Simulation summary

PBEsol run on AlGaAsSb (#156), external pressure of 1 GPa finished: ΔV/V0 = -1.589 %
LAK run on SnMg4SiO8 (#216) finished: average electron effective mass = 0.36 m_0
PBE run on Pt2Ni2GeSi (Cm) finished: density of states N(E) averaged over approximately EF ± 0.4 eV = 0.341 states/eV per atom
MACE-MPA-0 (machine-learned potential) run on SnGe3O8 (#65) finished: formation energy per atom = -1.76 eV per atom